DFT results

At the PET-MAD-S 1.6 (machine-learned potential) level, monoclinic Au3Cu2 in C2/m (remark: without LO-TO splitting) shows a highest optical phonon frequency at Γ of 161 1/cm.

At the r2SCAN meta-GGA level, Au14ZnIn in P4/mmm shows an a-axis lattice constant of 5.898 Å and a lattice parameter c of 8.059 Å.

According to SevenNet-0 (machine-learned potential), In_{Sc} (6-fold site) in rhombohedral Sc7Cl12 in R-3 (1 in 14) has an energy of substitution of 1.73 eV.

According to WC, the (100) face of tetragonal NiAgCu2 in I4/mmm (9.3 Å film) has a workfunction of 4.60 eV.

At the HSE06 hybrid DFT level, the (100) face of orthorhombic ZrTiN in Pmmn (9.5 Å film) shows a density of states N(E) averaged over approximately EF ± 0.2 eV of 0.583 states/eV per atom.

At the vdW-DF3-opt1 level, the (10-11) face of trigonal LaAl2C2 in P-3m1 (8.2 Å film) shows a density of states N(E) averaged over approximately EF ± 0.2 eV of 0.281 states/eV per atom.

At the HSE06 hybrid DFT level, a neutral Pd-on-Ge antisite in PdGeTe in P213 (24-atom cell) shows a density of states N(E) averaged over approximately EF ± 0.4 eV of 0.298 states/eV per atom.

At the r2SCAN+rVV10 level, Br_{O} (6-fold site) in tetragonal BaZrO3 in I4/mcm (1 in 24) shows an energy of substitution of 5.90 eV.